First-principles data

| crystal | space group | method | result |
|---|---|---|---|
| trigonal Tl3BiPa2O9 | P-3m1, trigonal | HSE06 hybrid DFT | computed lowest direct bandgap 2.11 eV; computed electronic band gap E_g with SOC included 2.13 eV; computed E_g^dir (with SOC) 2.13 eV |
| Ti5NbIn4 | P4/mmm | r2SCAN meta-GGA | In 5p electron count per atom (filled states) 2.4; E_F-referenced center of mass of the occupied In 5p partial DOS -2.91 eV |
| rhombohedral SrIrGaSn | R3m, rhombohedral | r2SCAN meta-GGA | V_zz at the Sr nucleus -4.09 ×10²¹ V/m²; EFG asymmetry parameter η at the Sr site 0.00; magnitude of e²qQ/h at the Sr site 30.1 MHz; highest-frequency Sr NQR line 5.02 MHz; V_zz at the Ga nucleus 13.1 ×10²¹ V/m²; EFG asymmetry parameter η at the Ga site 0.00 |
| frolovite (calcium tetrahydroxyborate) | - | HSE06 hybrid DFT | computed VBM–CBM gap 7.26 eV |
| monoclinic disodium trititanate | P2_1/m, monoclinic | r2SCAN meta-GGA | b-axis hole effective mass 5.0 m_0; hole mass 5° off the c-axis 6.8 m_0; hole effective mass at 5° from the a* axis 13 m_0 |
| CsHgIrF6 | P312 | r2SCAN meta-GGA | Cs 5p electron count per atom (filled states) 6.0; Cs 5p-band center vs. VBM (occupied states) -7.31 eV; Hg 5d electron count per atom (filled states) 9.9; Hg 5d-band center vs. VBM (occupied states) -5.96 eV; Ir 5d electron count per atom (filled states) 6.8; Ir 5d-band center vs. VBM (occupied states) -1.91 eV |
| tetragonal YNb2Ga2 | I4/mmm, tetragonal | r2SCAN meta-GGA | Y 4d electron count per atom (filled states) 2.0; E_F-referenced center of mass of the occupied Y 4d partial DOS -1.67 eV; Nb 4d electron count per atom (filled states) 4.3; E_F-referenced center of mass of the occupied Nb 4d partial DOS -1.50 eV; Ga 4s electron count per atom (filled states) 1.0; E_F-referenced center of mass of the occupied Ga 4s partial DOS -6.63 eV |
| trigonal Bi4MgTe7 | P-3m1, trigonal | r2SCAN+rVV10 | second-order elastic constant C11 70.7 GPa; second-order elastic constant C12 21.6 GPa; second-order elastic constant C13 19.1 GPa; second-order elastic constant C33 35.1 GPa; second-order elastic constant C44 19.1 GPa; second-order elastic constant C14 8.0 GPa |
| cubic Fr2TlYBr6 | Fm-3m, cubic | r2SCAN+rVV10 | average net Bader charge per Fr atom 0.89 e; average net Bader charge per Tl atom 0.68 e; average net Bader charge per Y atom 2.07 e; average net Bader charge per Br atom -0.76 e |
| orthorhombic Nb(S2)(P2S6) | Cmce, orthorhombic | r2SCAN + SOC | E_g (r2SCAN+SOC) 1.56 eV |
| LaMnRuC2 | I-4m2 | r2SCAN meta-GGA | reflectivity for light of wavelength 450 nm 46 %; reflectivity for light of wavelength 550 nm 50 %; reflectivity for light of wavelength 633 nm 51 %; reflectivity for light of wavelength 650 nm 52 % |
| trigonal Pd7Cu2 | P-31m, trigonal | r2SCAN meta-GGA | bare conduction-electron plasma energy E_p 5.61 eV; smallest principal value of unscreened ħω_p 5.31 eV; lowest-energy plasmon 7.65 eV; plasmonic figure of merit −ε′/ε″ at 633 nm 0.78; total solar absorptance of an opaque surface 27 %; T_lum (film thickness 10 nm) 24 % |